{"compound": "Zr2Ag3", "space_group": "#129", "method": "DFT-r2SCAN", "volume [Å³/atom]": 19.3}
{"compound": "cubic CsPbBr3(110) on GaAs(110)", "method": "r2SCAN+rVV10", "work of separation [J/m²]": 0.438, "shortest distance across [Å]": 2.54, "interface dipole [eV]": -0.191}